DFT results

SiHMe3 adsorbed on fluorinated rutile SnO2(110), with 4.7 terminal F and 4.7 bridging F per nm², coverage 0.78 per nm², intact
functional: ωB97M-V//r²SCAN+rVV10
remark: not checked against measurements; depends on the slab's thickness; at best metastable, as a reacted form is lower in r2SCAN+rVV10
ΔE_ads (negative means binding): -0.48 eV

OH adsorbed on amorphous Ta2O5 with 4.7 OH per nm², coverage 0.79 per nm², intact
functional: rev-vdW-DF2//r²SCAN+rVV10
remark: not checked against measurements; one small patch, and a learned potential made the glass; the surface is metastable, as it has a lower form; at best metastable, as a reacted form is lower in r2SCAN+rVV10
ΔE_ads (negative means binding): -1.45 eV

TaF4/Al-terminated Al3Ta(110) with an I precoverage of 2.9 nm⁻², 1.4 nm² cell
functional: optB88-vdW//rev-vdW-DF2
remark: the same calculation in rev-vdW-DF2 missed its lab check on clean surfaces
binding energy to the surface (negative if bound): -3.21 eV
adsorption energy difference from the bare surface (positive if weaker): -0.06 eV

GeH4 adsorbed on fluorinated rutile TiO2(110), with 5.2 terminal F and 5.2 bridging F per nm², coverage 0.87 per nm², intact
functional: HSE06-D3//r²SCAN+rVV10
remark: not checked against measurements; depends on the slab's thickness; the surface is metastable, as it has a lower form; at best metastable, as a reacted form is lower in r2SCAN+rVV10
ΔE_ads (negative means binding): -0.27 eV

MgCp2 adsorbed on W(110), with half a layer of O in threefold hollows (2×1), coverage 0.88 per nm², intact
functional: rev-vdW-DF2
remark: not checked against measurements; partly dissociated, with a bond stretched by over 18%
ΔE_ads (negative means binding): -1.43 eV

Cl2 adsorbed on the clean La2O3(0001) surface of the hexagonal phase, coverage 0.83 per nm², intact
functional: RPBE-D3//r²SCAN+rVV10
remark: not checked against measurements; partly dissociated, with a bond stretched by over 18%
ΔE_ads (negative means binding): -0.74 eV

RuCp2 adsorbed on α-quartz SiO2(0001) with 9.7 F per nm², coverage 0.70 per nm², intact
functional: HSE06-D3//r²SCAN+rVV10
remark: not checked against measurements
ΔE_ads (negative means binding): -0.38 eV

SiH2(NEt2)2 adsorbed on bare bixbyite In2O3(111), coverage 0.56 per nm², intact
functional: ωB97M-V//r²SCAN+rVV10
remark: not checked against measurements; at best metastable, as a reacted form is lower in r2SCAN+rVV10
ΔE_ads (negative means binding): -2.27 eV

SiH(CH3)3 adsorbed on Mo(110) precovered with 2.9 (CH3)3CN per nm², 1.75 nm² cell
functional: RPBE//rev-vdW-DF2
remark: the same calculation in rev-vdW-DF2 missed its lab check on clean surfaces
binding energy to the surface (negative if bound): 0.43 eV

W(NtBu)2(NMe2)2 adsorbed on bare MgO(100), coverage 0.57 per nm², intact
functional: r²SCAN+rVV10
remark: not checked against measurements
ΔE_ads (negative means binding): -1.78 eV

SiCl3OCH3 on the Si-terminated ZrSi2(021) surface (axes c < a < b)
functional: RPBE//rev-vdW-DF2
remark: the same calculation in rev-vdW-DF2 missed its lab check; an adsorbed state has a lower form, perhaps behind a barrier
binding energy to the surface (negative if bound): 0.24 eV
formation energy, gas references CH4, H2O, SiH4, HCl and H2: -1.31 eV

SiH2Cl2 adsorbed on chlorinated α-Al2O3(0001), with 5.1 terminal Cl and 5.1 bridging OH per nm², coverage 0.73 per nm², intact
functional: HSE06-D3//r²SCAN+rVV10
remark: not checked against measurements
ΔE_ads (negative means binding): -0.27 eV

CO on C-precovered Rh(211) (5.6 C/nm²), 1.07 nm² cell
functional: RPBE//rev-vdW-DF2
remark: the same calculation in rev-vdW-DF2 missed its lab check on clean surfaces; the surface itself rearranges; the layer has a lower arrangement that the search missed
binding energy to the surface (negative if bound): -1.76 eV
adsorption energy difference from the bare surface (positive if weaker): 0.00 eV

HNMe2 adsorbed on hydroxylated monoclinic ZrO2(-111), with 2.3 terminal OH, 2.3 bridging OH and 2.3 H2O per nm², coverage 0.75 per nm², intact
functional: rev-vdW-DF2//r²SCAN+rVV10
remark: not checked against measurements
ΔE_ads (negative means binding): -1.10 eV

Al(C2H5)3 adsorbed on Al/Sc-terminated Al3Sc(111) precovered with 6.9 Br per nm², 1.16 nm² cell
functional: rev-vdW-DF2
remark: this method missed its lab check on clean surfaces
binding energy to the surface (negative if bound): -0.61 eV

atom of iodine bound to the silicon-terminated (110) face of Mo3Si already covered with 14.8 fluorine atoms per square nanometer, 1.35 nm² cell
functional: rev-vdW-DF2
remark: this method missed its lab check on clean surfaces; the surface itself rearranges; the layer has a lower arrangement that the search missed; may include a further rebuilding of the surface
binding energy to the surface (negative if bound): -2.17 eV